Formula, Symmetry, Method, Theoretical lowest direct G₀W₀ quasiparticle gap including SOC [eV], Smallest vertical gap minus band gap by single-shot GW including spin-orbit effects [eV]
indium(II) sulfide, "P6_3/mmc, hexagonal", G0W0@r²SCAN (with r²SCAN's spin-orbit coupling added), 2.04, 0.00
Tl2I3Br, C2/m, G0W0@r²SCAN (with r²SCAN's spin-orbit coupling added), 2.55, 0.25
PbK2GeH6, "Pm, monoclinic", G0W0@r²SCAN (with r²SCAN's spin-orbit coupling added), 3.97, 0.02
In2SiF6, "Fm-3m, cubic", G0W0@r²SCAN (with r²SCAN's spin-orbit coupling added), 6.53, 0.00